DFT results

| compound | system | functional | remark | result |
|---|---|---|---|---|
| amorphous InZnO_x (In/Zn = 1/2) | Zn atom (bonded to 4 O at 1.90 to 2.05 Å), non-defective cell, melt-quench realization 5 | r2SCAN | such values missed their lab check; a learned potential made the glass | electric quadrupole interaction constant C_Q(⁶⁷Zn) 26.2 MHz; asymmetry parameter of the nuclear quadrupole interaction 0.42 |
| amorphous InZnO_x (In/Zn = 1/3) | Zn atom (bonded to 3 O; 1.88 Å from the defect) at an O vacancy (charge +2; the missing O was bonded to 4 Zn; nearest metals Zn at 1.5 Å, Zn at 1.9 Å, Zn at 2.8 Å, Zn at 2.9 Å and Zn at 3.0 Å) | HSE06 on r²SCAN geometries | such values missed their lab check; a learned potential made the glass; includes a lasting rearrangement of the glass | electric quadrupole interaction constant C_Q(⁶⁷Zn) 47.0 MHz |